DFT results

Compound	Symmetry	System	Method	Remark	Result
trigonal EuCd<sub>2</sub>Sb<sub>2</sub>	No. 164	(10-11)-oriented surface, 10.7 Å thick layer	PBEsol	doubtful	density of states within about 0.2 eV of the Fermi level 0.563 states/eV per atom
orthorhombic Hf<sub>3</sub>Se	No. 63	(110)-oriented surface, 10.1 Å thick layer	r²SCAN+SOC	-	density of states within about 0.2 eV of the Fermi level 0.858 states/eV per atom
HfZrTi2N4	P4mm	-	r2SCAN	-	density of states within about 0.2 eV of the Fermi level 0.388 states/eV per atom
monoclinic Mg<sub>3</sub>La<sub>2</sub>Pd<sub>2</sub>	No. 12	(100)-oriented surface, 14.4 Å thick layer	HSE06	-	density of states within about 0.2 eV of the Fermi level 0.536 states/eV per atom
Ti3VC2Sb2	P3m1	(11-20) surface, 6.4 Å film	r²SCAN+SOC	-	density of states within about 0.2 eV of the Fermi level 0.550 states/eV per atom
tetragonal Co<sub>3</sub>Ag<sub>2</sub>Cu<sub>2</sub>	No. 107	(100)-oriented surface, 5.3 Å thick layer	PBEsol	-	density of states within about 0.2 eV of the Fermi level 0.907 states/eV per atom; spin polarisation near the Fermi level -63.49 %; largest spin moment on one atom 1.898 μB
orthorhombic MnFe<sub>2</sub>Ni<sub>3</sub>	No. 38	-	r2SCAN	-	density of states within about 0.2 eV of the Fermi level 0.689 states/eV per atom; spin polarisation near the Fermi level -55.69 %; largest spin moment on one atom 3.547 μB
monoclinic La<sub>6</sub>GeTe<sub>5</sub>	No. 12	(010)-oriented surface, 20.2 Å thick layer	PBEsol	-	density of states within about 0.2 eV of the Fermi level 0.561 states/eV per atom
Au6CuIn2	P42/mnm	(001) surface, 8.0 Å film	PBEsol	-	density of states within about 0.2 eV of the Fermi level 0.405 states/eV per atom
tetragonal PuOBr (plutonium(III) oxybromide)	No. 129	(100)-oriented surface, 6.1 Å thick layer	r2SCAN	doubtful	density of states within about 0.2 eV of the Fermi level 0.966 states/eV per atom; spin polarisation near the Fermi level 100 %
SrCuO2	Cmcm	(100) surface, 3.6 Å film	r2SCAN	-	density of states within about 0.2 eV of the Fermi level 0.267 states/eV per atom
monoclinic PtNiZn<sub>3</sub>	No. 15	(010)-oriented surface, 13.6 Å thick layer	PBEsol	-	density of states within about 0.2 eV of the Fermi level 0.314 states/eV per atom
hexagonal URhIn	No. 189	-	LDA	-	density of states within about 0.2 eV of the Fermi level 2.204 states/eV per atom; spin polarisation near the Fermi level 61.10 %; largest spin moment on one atom 1.596 μB
BaRh<sub>2</sub>GeP	-	film, in (100) orientation,, ~8 Å thick, outermost Rh replaced by Ir	r2SCAN	-	density of states within about 0.2 eV of the Fermi level 0.549 states/eV per atom
orthorhombic Ru<sub>3</sub>NiAl<sub>6</sub>	No. 38	(010)-oriented surface, 8.6 Å thick layer	LDA	-	density of states within about 0.2 eV of the Fermi level 0.497 states/eV per atom
monoclinic IrPtGe<sub>2</sub>	No. 11	-	r²SCAN+SOC	-	density of states within about 0.2 eV of the Fermi level 0.154 states/eV per atom
Mn<sub>3</sub>Fe<sub>2</sub>Co	-	film, in (010) orientation,, approximately 8 Å thick, indexed in the ordered unit cell, with Cr on the outermost Mn sites	PBEsol	doubtful	density of states within about 0.2 eV of the Fermi level 1.253 states/eV per atom
rhombohedral Ti<sub>2</sub>VMo<sub>2</sub>	No. 166	-	HSEsol	-	density of states within about 0.2 eV of the Fermi level 0.911 states/eV per atom
tetragonal Ni<sub>2</sub>GaSi	No. 123	(110)-oriented surface, 5.9 Å thick layer	PBEsol	-	density of states within about 0.2 eV of the Fermi level 0.453 states/eV per atom
TaNb5W2	I4/mmm	(100) surface, 6.9 Å film	HISS	-	density of states within about 0.2 eV of the Fermi level 0.878 states/eV per atom
monoclinic VSn<sub>2</sub>S<sub>4</sub>Se<sub>2</sub>	No. 12	-	r²SCAN+D3(BJ)	-	density of states within about 0.2 eV of the Fermi level 0.191 states/eV per atom; spin polarisation near the Fermi level 66.67 %; largest spin moment on one atom 1.193 μB
CaVGe3	P63/mmc	(10-10) surface, 21.3 Å film	HISS	-	density of states within about 0.2 eV of the Fermi level 0.248 states/eV per atom
Ca2Au6Sb	P-3m1	(10-10) surface, 11.0 Å film	HSE06	-	density of states within about 0.2 eV of the Fermi level 0.289 states/eV per atom
monoclinic Ca<sub>5</sub>Au<sub>2</sub>	No. 15	(001)-oriented surface, 11.4 Å thick layer	r²SCAN+D3(BJ)-ATM	-	density of states within about 0.2 eV of the Fermi level 0.756 states/eV per atom
YAu<sub>2</sub>In	-	film, in (110) orientation,, ~7 Å thick, outermost Au replaced by Cu	HSE06	-	density of states within about 0.2 eV of the Fermi level 0.468 states/eV per atom
tetragonal Y<sub>3</sub>ScAl<sub>4</sub>	No. 123	(110)-oriented surface, 12.4 Å thick layer	r²SCAN+D3(BJ)-ATM	-	density of states within about 0.2 eV of the Fermi level 0.492 states/eV per atom
VRh	-	film, in (001) orientation,, thickness: approx. 13 Å, indexing: ordered cell	v2-sregTM	-	density of states within about 0.2 eV of the Fermi level 0.973 states/eV per atom
MgYPt<sub>2</sub>	-	film, in (110) orientation,, ~7 Å thick, outermost Mg replaced by In	r2SCAN	-	density of states within about 0.2 eV of the Fermi level 0.321 states/eV per atom
Co2AgCu2Al5	Cm	(010) surface, 4.0 Å film	HSE06	-	density of states within about 0.2 eV of the Fermi level 0.410 states/eV per atom
cubic Mg<sub>6</sub>Ga<sub>2</sub>N	No. 225	-	LDA	-	density of states within about 0.2 eV of the Fermi level 0.440 states/eV per atom
cubic RhInBi	No. 216	(110)-oriented surface, 6.8 Å thick layer	r2SCAN	-	density of states within about 0.2 eV of the Fermi level 0.640 states/eV per atom
orthorhombic V<sub>2</sub>RhPt<sub>3</sub>	No. 25	-	WC	-	density of states within about 0.2 eV of the Fermi level 0.800 states/eV per atom